We ran r2SCAN meta-GGA on hexagonal Hg2Y [No. 191] and found that its magnetic moment is 0.08 μB per atom.
We ran r²SCAN+rVV10 on orthorhombic AgBr3ClRb2 [No. 38] and found that its formation energy is -1.35 eV per atom.
When orthorhombic La2NiPtSi4 [No. 38] is calculated with r2SCAN meta-GGA, the reflectance (450 nm) is 48 %, the reflectance (550 nm) is 52 %, the reflectance (633 nm) is 53 % and the reflectance (650 nm) is 54 %.
We ran r2SCAN meta-GGA on V4CoIr3 [I4/mmm] and found that its mean Bader charge (V) is 1.13 e, its mean Bader charge (Co) is -0.43 e and its mean Bader charge (Ir) is -1.37 e.